Simulation summary

Crystal  Space group  Case  Theory  Remark  Result
Re$_2$C  P6$_3$/mmc  geometry optimized at the r²SCAN level  PBEsol + Boltzmann transport with a constant mean free path  the same calculation in r2SCAN missed its lab check; so anisotropic that a polycrystal's value can lie far from the mean  apparent carrier density from the size of the mean Hall coefficient at 295 K 21.9 ×10²² cm⁻³; Hall mobility at 295 K per nm of mean free path 0.262 cm²/(V s)
clean (2 × 1) Si(001) surface  -  band of the symmetric Si-H stretch of SiH2 bonded to two Ge (one mode per cell) at the reacting site after the step SiH2(g) → SiH2* (at neighbouring atoms of two dimers in one row (bare Ge and bare Ge)), 2.4 nm² per periodic cell  rev-vdW-DF2  not checked against measurements; the product may have lower forms  infrared intensity (per cell, field normal to the surface) 31 km/mol
non-crystalline In–Ga–Zn oxide with [In]:[Ga]:[Zn] = 1:1:2  -  nearest metal to an H on metal at an O vacancy holding one H (charge +1)  r²SCAN ΔSCF  not checked against measurements; a learned potential made the glass; some sites include a lasting rearrangement of the glass  scatter (1σ) of the core-level Ga 2p binding-energy shift (over 5 sites where that is Ga) 0.22 eV; scatter (1σ) of the core-level Zn 2p binding-energy shift (over 9 sites where that is Zn) 0.25 eV
reaction Al(CH3CH(CH2)CH3)2(Me-amd)* → Al(CH3CH(CH2)CH3)2* + Me-amd* on Al-terminated θ-CuAl2(001)  -  Me-amd: N,N'-dimethylacetamidinate  rev-vdW-DF2  this method missed its lab check; the path may rise further; only an estimate, as no saddle converged  activation barrier from the adsorbed reactant 0.95 eV; energy of the transition state relative to the gas-phase reactant -0.97 eV
gas-phase dissociation Mo(CO)4(NMe3) → Mo(CO)3(NMe3) + CO  -  -  ωB97M-V//ωB97X-D3(BJ)  not checked against measurements  bond dissociation energy at 0 K 1.43 eV
non-crystalline Si$_3$N$_4$ with 4.3 surface NH$_2$ and 4.3 surface NH per square nanometer  -  reaction [C5H7O2]* + TiCl4 → Cl* + [C5H7O2]TiCl3 at a full inhibitor layer of acetylacetone (enol) (bound by Hacac + NH2* → C5H7O2* + NH3; 3.4 per nm²), in-plane cell area 1.16 nm²  ωB97M-V//r²SCAN+rVV10  not checked against measurements; its edge-sharing tetrahedra may be unusually reactive; one patch of a glass that a learned potential made; the slab has a lower form  reaction energy (from the separated reactants to the adsorbed products) -1.19 eV; reaction energy (from the separated reactants to the separated products) -0.12 eV
Ir(cyclo[CH2CHCHCHCHCH]) adsorbed on Ir(211)  -  -  r²SCAN+rVV10//rev-vdW-DF2  the same calculation in rev-vdW-DF2 missed its lab check  formation energy (against Ir(s), CH4(g) and H2(g)) 4.37 eV
non-crystalline Ga-Zn oxide of metal composition Ga:Zn = 1:5  -  O atom (neighbours Zn at 1.94 Å (which has 3 O), Zn at 1.97 Å (4 O), Zn at 2.05 Å (4 O), Zn at 2.14 Å (4 O); 2.52 Å from the defect) at interstitial H (charge 0; as H on metal; nearest metals Zn at 1.7 Å, Zn at 1.7 Å, Zn at 2.4 Å, Ga at 3.0 Å and Ga at 3.3 Å)  r2SCAN  a learned potential made the glass; this form is never the stable one in HSE06  net s spin on the atom (in its PAW sphere) 0.004 electrons; net p spin on the atom (in its PAW sphere) 0.139 electrons
wurtzite GaN  P6$_3$mc  N vacancy (VN), charge-state-specific ground-state geometry  HSE06  not checked against measurements  relaxation volume (charge 0) -1.5 Å³; slope of the formation energy with tensile biaxial strain in the (001) plane (charge 0) 49 meV/%; slope of the formation energy with tensile strain under uniaxial stress along [100] (charge 0, minimum over orientations) -7 meV/%; slope of the formation energy with tensile strain under uniaxial stress along [100] (charge 0, maximum over orientations) 63 meV/%
aqueous-phase [Ta(C$_3$H$_6$NO$_3$)(OH)$_4$]  -  octahedral, singlet, ligand bound by 1 alcohol O and 1 carboxyl O, protonated at amine N; ligand, in any protonation state: L-serinate  ωB97M-V/SMD//B3LYP-D4 with no outer waters  -  HOMO energy -10.208 eV; LUMO energy (may be a diffuse state) 0.768 eV; continuum solvation energy -189.1 kJ/mol; dipole moment 15.02 D
the third transition state in the aqueous cleavage of the Si-N bond of Si(NH2)3-NHSiH3 (a cluster model of silicon nitride) by acetic acid  -  3 further explicit waters, etchant at 1 mol/L, associative path; at this point: Si-O forms  ωB97M-V/SMD//B3LYP-D4  -  Si-N Wiberg bond order (bond to the leaving group) 0.71; intrinsic atomic orbital charge on the central Si 1.73 e; intrinsic atomic orbital charge on the leaving N -1.18 e; Si-O Wiberg bond order (forming bond) 0.13
tetragonal (P42/nmc) Hf$_{0.25}$Zr$_{0.75}$O$_2$ with uncompensated O vacancies on 3.12% of the O sites  -  cell and ions relaxed to zero stress, single Zr$_{24}$Hf$_8$O$_{62}$ SQS cell  r²SCAN+rVV10  not checked against measurements  Hill bulk modulus 196 GPa; Hill shear modulus 73 GPa